Simulation summary

## Li2BaSrSb2 in P-3m1, (11-20) surface, 12.1 Å film
r²SCAN+D3(BJ)-ATM results
electron affinity: 2.36 eV

## K5H4F in Immm, (100) surface, 3.9 Å film
r²SCAN+rVV10 results
electron affinity: 0.57 eV